DFT results

Within DD-PBE0 on HSE06 geometries, an Ag-for-Ti substitution (AgTi) in rutile (TiO2) (charge -2, spin 1/2, about C2h symmetry, nucleus: Ti with 6 O at 1.85 to 2.00 Å, 3.58 Å from the atom with the most spin, mean of 4 alike) (remark: not checked against measurements) is found to have a ⁴⁷Ti QCC of -30.3 MHz.

Within PBEsol on HSE06 geometries, an Au-for-Ti substitution (AuTi) in antiferrodistortive SrTiO3 (charge -2, spin 1/2, about C1 symmetry, nucleus: Ti with 6 O at 1.82 to 2.07 Å, 3.9 Å from the atom with the most spin) (remark: not checked against measurements; this charge is never the stable one; some of the distortion may be the host's own) is found to have a ⁴⁷Ti QCC of -21.6 MHz.